DFT results

V_{Si}× (site 1 of 3) in Ru₄Si₃V [P4/mmm, #123] (32-atom cell, chemical potentials of the pure elements) was studied in PET-OMat-S (machine-learned potential), where its formation enthalpy equals 0.43 eV.
Within BLYP, the (100) facet of Al₃Ni₅ [Pbam, #55] (thickness t = 7.4 Å) is found to have a work function Φ of 3.79 eV.
Within MS0, the (110) facet of MnMoNbTa [P4mm, #99] (thickness t = 6.6 Å) (remark: doubtful: it includes the strain energy of another functional's geometry) is found to have a surface energy per unit area of 2.88 J/m².
TeSe5 [C2] was studied in DFT (PBEsol), where its lowest zone-centre optic mode frequency (negative when imaginary) equals 60.69 cm^-1.